Computed values

Compound & Symmetry & System & Theory & Remark & Result \\
\hline
intermetallic VPd & P4/nmm & - & HISS & - & density of states within about 0.2 eV of the Fermi energy 0.674 states/eV per atom \\
TiMn2Al & Fm-3m & (110) surface, 4.2 Å film & r²SCAN & doubtful & density of states within about 0.2 eV of the Fermi energy 0.866 states/eV per atom; spin polarization around the Fermi energy -60.05 %; maximum local spin moment 3.404 μ_B \\
intermetallic LaPtAuGa2 & P4/nmm & (110) surface, t_film = 6.6 Å & OFR2 & - & density of states within about 0.2 eV of the Fermi energy 0.711 states/eV per atom \\
intermetallic Mg6Y2Zr & P6/mmm & (11-20) surface, t_film = 8.9 Å & v2-sregTM & - & density of states within about 0.2 eV of the Fermi energy 1.214 states/eV per atom \\
MAX-phase Ti2GaC & - & (11-20) surface, t_film = 4.6 Å & AM05 & - & density of states within about 0.2 eV of the Fermi energy 0.773 states/eV per atom \\
TiNbCN & C2/m & (110) surface, t_film = 7.8 Å & GGA-PBEsol & - & density of states within about 0.2 eV of the Fermi energy 0.399 states/eV per atom \\
intermetallic YZnGa3 & I4mm & (100) surface, t_film = 6.2 Å & LDA & doubtful & density of states within about 0.2 eV of the Fermi energy 0.600 states/eV per atom \\
CoSi (cobalt monosilicide) & Pnma & (100) surface, t_film = 7.9 Å & r²SCAN & - & density of states within about 0.2 eV of the Fermi energy 0.481 states/eV per atom; spin polarization around the Fermi energy -3.47 %; maximum local spin moment 1.263 μ_B \\
intermetallic In8Sn3 & C2/m & (100) surface, t_film = 10.2 Å & r²SCAN & - & density of states within about 0.2 eV of the Fermi energy 0.382 states/eV per atom \\
intermetallic ZrMnPt2 & I-4m2 & (100) surface, t_film = 7.8 Å & GGA-PBEsol & - & density of states within about 0.2 eV of the Fermi energy 0.882 states/eV per atom; spin polarization around the Fermi energy -19.62 %; maximum local spin moment 3.892 μ_B \\
HfCuSi2 (hafnium copper silicide) & - & (100)-oriented film, ≈7 Å thick, Cu → Ni substitution at the outermost Cu sites & HSE & - & density of states within about 0.2 eV of the Fermi energy 0.315 states/eV per atom \\
Ta4SnC2P & P-6m2 & (11-20) surface, t_film = 4.9 Å & r²SCAN+SOC & - & density of states within about 0.2 eV of the Fermi energy 0.499 states/eV per atom \\
intermetallic CrNi5 & P-62m & (10-10) surface, t_film = 14.7 Å & LDA & - & density of states within about 0.2 eV of the Fermi energy 1.514 states/eV per atom; spin polarization around the Fermi energy 5.76 %; maximum local spin moment 0.777 μ_B \\
intermetallic Ca3MgIn4 & P4/mmm & (110) surface, t_film = 13.1 Å & HSEsol & doubtful: the cell's symmetry or starting geometry may have kept it from a lower structure & density of states within about 0.2 eV of the Fermi energy 0.332 states/eV per atom \\
Pt5Ge (platinum germanide) & C2/m & (110) surface, t_film = 4.5 Å & HSE & - & density of states within about 0.2 eV of the Fermi energy 0.711 states/eV per atom \\
D0a MoNi3 & - & (001) surface, t_film = 4.4 Å & AM05 & - & density of states within about 0.2 eV of the Fermi energy 0.783 states/eV per atom \\
intermetallic La2RhSn4 & Amm2 & (010) surface, t_film = 11.5 Å & HSE & - & density of states within about 0.2 eV of the Fermi energy 0.569 states/eV per atom \\
RuPtP (ruthenium platinum phosphide) & - & (110)-oriented film, ~8 Å thick & HSE & - & density of states within about 0.2 eV of the Fermi energy 0.360 states/eV per atom \\
Hf4In2BN & P-3m1 & - & HSE & - & density of states within about 0.2 eV of the Fermi energy 0.279 states/eV per atom \\
L12 PdCu3 & Pm-3m & - & r²SCAN & - & density of states within about 0.2 eV of the Fermi energy 0.365 states/eV per atom; Fermi-surface average of v_F 7.305 10⁵ m/s \\
intermetallic PtPd5Ag4 & P4/mmm & (110) surface, t_film = 7.9 Å & HSE12s & - & density of states within about 0.2 eV of the Fermi energy 0.424 states/eV per atom \\
intermetallic Sc2RhZn & Fm-3m & (110) surface, t_film = 6.9 Å & r²SCAN & - & density of states within about 0.2 eV of the Fermi energy 0.740 states/eV per atom \\
intermetallic LaRuSn3 & I4mm & (100) surface, t_film = 4.7 Å & GGA-PBEsol & doubtful & density of states within about 0.2 eV of the Fermi energy 0.562 states/eV per atom \\
Ti3TaGa2C2 (titanium tantalum gallium carbide) & P3m1 & - & r²SCAN & - & density of states within about 0.2 eV of the Fermi energy 0.359 states/eV per atom \\
intermetallic SrRhGa & P4/nmm & (101) surface, t_film = 3.7 Å & r²SCAN & doubtful & density of states within about 0.2 eV of the Fermi energy 0.466 states/eV per atom \\
TaCo2Ni & - & (100) film, about 9 Å thick, with Cu for the outermost Co & r²SCAN & - & density of states within about 0.2 eV of the Fermi energy 0.628 states/eV per atom; spin polarization around the Fermi energy -17.09 %; maximum local spin moment 1.432 μ_B \\
Sc3C (scandium carbide) & R-3m & (11-20) surface, t_film = 6.5 Å & r²SCAN & - & density of states within about 0.2 eV of the Fermi energy 0.945 states/eV per atom \\
SrAuP (strontium gold phosphide) & - & (100)-oriented film, thickness ≈ 8 Å, indices referred to the ordered cell, Hg substituted for the outermost Au & MS1 & - & density of states within about 0.2 eV of the Fermi energy 0.449 states/eV per atom \\
Y3ZnGa2 & P4/mmm & (110) surface, 9.9 Å film & HSE & - & density of states within about 0.2 eV of the Fermi energy 0.514 states/eV per atom \\
intermetallic La3RuIn & P6_3/mmc & (10-10) surface, t_film = 19.5 Å & BLYP & - & density of states within about 0.2 eV of the Fermi energy 0.807 states/eV per atom \\
intermetallic IrIn & C2/m & (100) surface, t_film = 17.4 Å & MS-PBEl & doubtful: the cells may differ in a second way, such as a distortion that only some of them made, so their differences needn't come from the stated change & density of states within about 0.2 eV of the Fermi energy 0.755 states/eV per atom \\
intermetallic Sr4Ca3 & - & (110)-oriented film, roughly 10 Å in thickness, corresponding to a {110} face of the cubic parent & vdW-DF-cx & - & density of states within about 0.2 eV of the Fermi energy 0.830 states/eV per atom \\